First-principles data

Q: What does DFT (r2SCAN) give for the (102) surface of Ir3InGa2 (P4/mmm)?
A: The specific surface energy is 1.52 J/m2.

Q: What does DFT (r2SCAN) give for the PrNi2Bi2(112) surface (P4/nmm) (NSP calculation)?
A: The specific surface energy is 0.74 J/m2.

Q: What does DFT (r2SCAN) give for the NdNiAl(21-31) surface (P-62m) (NSP calculation)?
A: The specific surface energy is 1.33 J/m2.

Q: What does DFT (r2SCAN) give for the Sr2Pt2Cd(011) surface (Immm)?
A: The specific surface energy is 0.74 J/m2.

Q: What does r2SCAN+rVV10 give for the Ag2SnTe2Se(100) surface (Cmc21)?
A: The specific surface energy is 0.25 J/m2.

Q: What does r2SCAN+rVV10 give for the Nd3Au3Sb4(211) surface (I-43d)?
A: The specific surface energy is 1.16 J/m2.

Q: What does r2SCAN+rVV10 give for the Hf6Cu7Zn16(110) surface (Fm-3m)?
A: The specific surface energy is 1.97 J/m2.

Task: estimate the DFT (r2SCAN) result for the PrSc15Mo8O48(010) surface (Fmm2).
Answer: specific surface energy 0.84 J/m2

Task: estimate the DFT (r2SCAN) result for the β-Mn-type W3Al2C(221) surface.
Answer: specific surface energy 2.21 J/m2

Q: What does DFT (r2SCAN) give for the NaHgAsO4(100) surface (Cmcm)?
A: The specific surface energy is 0.40 J/m2.

Q: What does r2SCAN+U+rVV10 give for the serpentine Ni3Ge2O5(OH)4(11-23) surface (P31m) (remark: may be polar)?
A: The specific surface energy is 1.06 J/m2.

Task: estimate the DFT (r2SCAN) result for the (10-11) surface of Ca3ZnMnO6 (R-3c).
Answer: specific surface energy 1.32 J/m2